DFT results

At the DFT (r2SCAN) level, Co2HfP2 (space group I4/mmm, #139) shows a mean interband ε″ (800–2500 nm) of 39.
According to DFT (r2SCAN), YbCaNBr (space group R3m, #160) has a magnitude of CQ(N) of 0.438 MHz, a highest-frequency N NQR line of 0.329 MHz, a Br-site Vzz of 10.4 ×10²¹ V/m², a quadrupole asymmetry parameter for bromine of 0.00, a magnitude of CQ(Br) of 77.6 MHz and a highest-frequency Br NQR line of 38.8 MHz.
According to DFT (r2SCAN), Mn4Zn2CN (space group P-3m1) has an average Bader volume per Mn atom of 10.5 Å^3, an average Bader volume per Zn atom of 15.6 Å^3, an average Bader volume per C atom of 9.6 Å^3 and an average Bader volume per N atom of 9.7 Å^3.
According to DFT (r2SCAN), IrZrCa (space group P4/nmm, #129) (remark: metallic, and in good metals electrons carry most of the heat) has a B/G of 4.87, a longitudinal speed of sound of 3.60 km/s, a shear wave velocity of 1.45 km/s, an average sound speed v_avg of 1.64 km/s, a Debye temperature of 168 K and a glass limit of κ_lat of 0.43 W/(m·K).
At the DFT (r2SCAN) level, VLi2KO4 (space group I-42m, #121) shows a formation energy per atom of -2.45 eV atom⁻¹.
According to hybrid DFT (HSE06), K3As2Br9 (space group P-3m1) has a theoretical bandgap of 2.41 eV.
At the r2SCAN+rVV10 shifted to the HSE06 gap level, CsCl-type RbCl shows an absorption threshold for vertical transitions at α = 10 μm⁻¹ of 7.44 eV, an optical absorption coefficient for vertical transitions at a wavelength of 589 nm of 0.00 per μm and a photovoltaic efficiency limit of a 0.5 μm film from direct optical transitions of 0.0 %.
According to DFT (r2SCAN), CrMo4V5 (space group P4/mmm, #123) has an imaginary part of the dielectric constant due to interband transitions at 3 eV of 24 and an imaginary part of the dielectric constant due to interband transitions at 5 eV of 14.